Crystal & Space group & System & Method & Result \\
\hline
HfZrN2 & P-6m2 & W substituting for Zr, 1 in 9 & r2SCAN meta-GGA & lattice parameter a 3.144 Å; unit-cell edge length c 5.469 Å; ⟨d⟩ from the doped site to its 6 NNs 2.216 Å; relative variation of the volume per atom -1.128 % \\
Cd4S3Te & Pm & Tl substituting for Cd (site 2 of 4), 1 in 16 & r2SCAN meta-GGA & lattice parameter a 7.017 Å; unit-cell parameter b 4.304 Å; unit-cell edge length c 7.440 Å; ⟨d⟩ from the doped site to its 4 NNs 2.798 Å; relative variation of the volume per atom 1.686 % \\
TiAg$_{2}$Al$_{9}$ & P4/mmm, No. 123 & Mg-for-Ag substitution (Mg$_{\mathrm{Ag}}$), 1/8 substitution & r2SCAN meta-GGA & lattice parameter a 3.975 Å; unit-cell edge length c 12.34 Å; ⟨d⟩ from the doped site to its 12 NNs 2.868 Å; relative variation of the volume per atom 0.282 % \\
tetragonal silver indium diselenide & - & Na-for-In substitution (Na$_{\mathrm{In}}$), 1/8 substitution & r2SCAN meta-GGA & lattice parameter a 6.086 Å; unit-cell edge length c 12.15 Å; ⟨d⟩ from the doped site to its 4 NNs 2.775 Å; relative variation of the volume per atom 0.156 % \\